Calculations on InAlWO6 [P-31c] with MACE-MPA-0 (machine-learned potential) yield an arithmetic mean of the Voigt and Reuss shear moduli of 75.86 GPa, an E_VRH of 196.3 GPa, a C11 of 312.4 GPa, a C12 of 130.3 GPa, a C13 of 97.18 GPa and a C33 of 199.7 GPa.
Calculations on cubic BaNbO3 (pressure: 15 GPa) with PET-OMAD-S (machine-learned potential) yield an arithmetic mean of the Voigt and Reuss shear moduli of 108.7 GPa, an E_VRH of 284.1 GPa, a C11 of 458.9 GPa, a C12 of 138.6 GPa, a C44 of 83.49 GPa and a ν_VRH of 0.307.
Calculations on α-AgGaO2 [R-3m] with r2SCAN yield an arithmetic mean of the Voigt and Reuss shear moduli of 48.51 GPa, an E_VRH of 132.2 GPa, a C11 of 258.4 GPa, a C12 of 92.98 GPa, a C13 of 80.74 GPa and a C33 of 450.9 GPa.
Calculations on Cr2 V1 [I4/mmm] with PET-OMAD-S (machine-learned potential) yield an arithmetic mean of the Voigt and Reuss shear moduli of 69.41 GPa, an E_VRH of 188.7 GPa, a C11 of 384.7 GPa, a C12 of 145.2 GPa, a C13 of 143.5 GPa and a C33 of 379.8 GPa.
Calculations on NaFeO6I [P312] with PBEsol yield an arithmetic mean of the Voigt and Reuss shear moduli of 31.42 GPa, an E_VRH of 80.51 GPa, a C11 of 206.7 GPa, a C12 of 95.97 GPa, a C13 of 17.96 GPa and a C33 of 47.61 GPa.
Calculations on Al1 Lu1 O8 Ta2 [Imm2] with PBEsol yield an arithmetic mean of the Voigt and Reuss shear moduli of 95.13 GPa, an E_VRH of 247.8 GPa, a ν_VRH of 0.303, a polycrystalline longitudinal elastic wave velocity vl of 6.355 km s⁻¹ and an isotropic aggregate VS of 3.380 km s⁻¹.
With PET-OMat-S+D3(BJ) (machine-learned potential), we obtain for Br3 I1 La4 Pt4 [Cm] an arithmetic mean of the Voigt and Reuss shear moduli of 10.83 GPa, an E_VRH of 28.88 GPa, a highest Γ-point phonon frequency of the simulation cell of 173.2 1/cm, an excess enthalpy over a mechanical mixture of P-3m1 LaPtI and P-3m1 LaPtBr of 1.829 meV per atom and a ν_VRH of 0.333.
Calculations on In5Ga2N7 [R3m] with PET-OMAD-S (machine-learned potential) yield an arithmetic mean of the Voigt and Reuss shear moduli of 57.05 GPa, an E_VRH of 150.6 GPa, a C11 of 225.6 GPa, a C12 of 97.02 GPa, a C13 of 84.51 GPa and a C33 of 274.5 GPa.
Calculations on dipotassium monosulfide [Fm-3m] with LDA yield an arithmetic mean of the Voigt and Reuss shear moduli of 10.58 GPa, an E_VRH of 27.62 GPa, a C11 of 39.61 GPa, a C12 of 15.53 GPa and a C44 of 9.71 GPa.
Calculations on Ag2 Al6 Fe1 Mn3 [I4mm] with PET-OMat-S (machine-learned potential) yield an arithmetic mean of the Voigt and Reuss shear moduli of 56.39 GPa, an E_VRH of 145.7 GPa, a highest Γ-point phonon frequency of the simulation cell of 356.4 1/cm, an excess enthalpy over a mechanical mixture of P4/mmm Fe2AgAl3 and P4/mmm Mn2AgAl3 of 11.85 meV per atom, a ν_VRH of 0.292 and a polycrystalline longitudinal elastic wave velocity vl of 5.714 km s⁻¹.
With MACE-MPA-0 (machine-learned potential), we obtain for Ba3 O1 S2 [P-3m1] an arithmetic mean of the Voigt and Reuss shear moduli of 18.92 GPa, an E_VRH of 49.32 GPa, a C11 of 63.45 GPa, a C12 of 37.52 GPa, a C13 of 26.55 GPa and a C33 of 68.49 GPa.
Calculations on Ta4NbCN4 [P3m1] with MACE-MPA-0 (machine-learned potential) yield an arithmetic mean of the Voigt and Reuss shear moduli of 138.8 GPa, an E_VRH of 368.6 GPa, a C11 of 607.9 GPa, a C12 of 269.7 GPa, a C13 of 204.5 GPa and a C33 of 639.8 GPa.
Calculations on Ag1 Cu1 Hg1 S4 Si1 [I-4] with PET-OMat-S (machine-learned potential) yield an arithmetic mean of the Voigt and Reuss shear moduli of 22.37 GPa, an E_VRH of 60.06 GPa, a C11 of 83.99 GPa, a C12 of 55.71 GPa, a C13 of 52.83 GPa and a C33 of 80.90 GPa.
Calculations on Cd4Zn3Se7 [R3m] with PET-OMat-S (machine-learned potential) yield an arithmetic mean of the Voigt and Reuss shear moduli of 19.16 GPa, an E_VRH of 50.72 GPa, a C11 of 75.78 GPa, a C12 of 33.65 GPa, a C13 of 30.97 GPa and a C33 of 89.61 GPa.
With PBEsol, we obtain for Ge2 Sn3 [R3m] an arithmetic mean of the Voigt and Reuss shear moduli of 25.36 GPa, an E_VRH of 64.94 GPa, a C11 of 84.87 GPa, a C12 of 34.44 GPa, a C13 of 28.08 GPa and a C33 of 92.06 GPa.
Calculations on Au1 V5 [Cmmm] with PET-MAD-S 1.6 (machine-learned potential) yield an arithmetic mean of the Voigt and Reuss shear moduli of 63.25 GPa, an E_VRH of 169.1 GPa, a ν_VRH of 0.337, a polycrystalline longitudinal elastic wave velocity vl of 5.343 km s⁻¹, an isotropic aggregate VS of 2.651 km s⁻¹ and a θD from the mean sound velocity of 368.5 K.
Calculations on CdHgC4N4Se2S2 [C2] with PBEsol yield an arithmetic mean of the Voigt and Reuss shear moduli of 2.84 GPa, an E_VRH of 7.14 GPa, a highest Γ-point phonon frequency of the simulation cell of 2158 1/cm, an excess enthalpy over a mechanical mixture of I-4 CdHgC4N4Se4 and I-4 CdHgC4N4S4 of 0.089 meV per atom, a ν_VRH of 0.257 and a polycrystalline longitudinal elastic wave velocity vl of 1.607 km s⁻¹.
With PET-OMat-S (machine-learned potential), we obtain for Ag1 Ni1 Y1 [Cmcm] an arithmetic mean of the Voigt and Reuss shear moduli of 31.91 GPa, an E_VRH of 85.26 GPa, a ν_VRH of 0.336, a polycrystalline longitudinal elastic wave velocity vl of 4.160 km s⁻¹, an isotropic aggregate VS of 2.069 km s⁻¹ and a θD from the mean sound velocity of 259.2 K.
Calculations on Cs2AuI [R3m] with PET-MAD-S 1.6 (machine-learned potential) yield an arithmetic mean of the Voigt and Reuss shear moduli of 4.93 GPa, an E_VRH of 12.46 GPa, a C11 of 13.17 GPa, a C12 of 6.04 GPa, a C13 of 6.20 GPa and a C33 of 15.91 GPa.
With PET-OMat-S (machine-learned potential), we obtain for Mn2Co3Ga [Cmmm] an arithmetic mean of the Voigt and Reuss shear moduli of 89.40 GPa, an E_VRH of 233.2 GPa, a ν_VRH of 0.304, a polycrystalline longitudinal elastic wave velocity vl of 6.111 km s⁻¹, an isotropic aggregate VS of 3.241 km s⁻¹ and a θD from the mean sound velocity of 476.5 K.
With MACE-MPA-0 (machine-learned potential), we obtain for Ca1 Pt3 Y2 [P4/mmm] an arithmetic mean of the Voigt and Reuss shear moduli of 34.34 GPa, an E_VRH of 90.27 GPa, a C11 of 125.8 GPa, a C12 of 60.64 GPa, a C13 of 57.58 GPa and a C33 of 126.5 GPa.
Calculations on In1 Mn1 N1 O1 [Pmc2_1] with MACE-MPA-0 (machine-learned potential) (remark: not the ground state) yield an arithmetic mean of the Voigt and Reuss shear moduli of 37.30 GPa, an E_VRH of 99.53 GPa, a ν_VRH of 0.334, a polycrystalline longitudinal elastic wave velocity vl of 5.276 km s⁻¹, an isotropic aggregate VS of 2.634 km s⁻¹ and a θD from the mean sound velocity of 353.4 K.
Calculations on Ru4As6BiP [Cm] with PBEsol yield an arithmetic mean of the Voigt and Reuss shear moduli of 105.3 GPa, an E_VRH of 258.9 GPa, a highest Γ-point phonon frequency of the simulation cell of 350.9 1/cm, an excess enthalpy over a mechanical mixture of Pm Ru2As3P and Pm Ru2As3Bi of 13.19 meV per atom, a ν_VRH of 0.230 and a polycrystalline longitudinal elastic wave velocity vl of 5.812 km s⁻¹.
Calculations on Au1 Br2 Cl2 K2 [Cmmm] with HSE06 yield an arithmetic mean of the Voigt and Reuss shear moduli of 6.13 GPa, an E_VRH of 15.63 GPa, a highest Γ-point phonon frequency of the simulation cell of 265.5 1/cm, an excess enthalpy over a mechanical mixture of P4/mmm K2AuBr4 and P4/mmm K2AuCl4 of -0.081 meV per atom, a ν_VRH of 0.274 and a polycrystalline longitudinal elastic wave velocity vl of 2.323 km s⁻¹.